Within r²SCAN, La4Ni2Ag5 [P2/m] is found to have an average Bader charge of La of 1.37 e, an average Bader charge of Ni of -0.91 e and an average Bader charge of Ag of -0.74 e.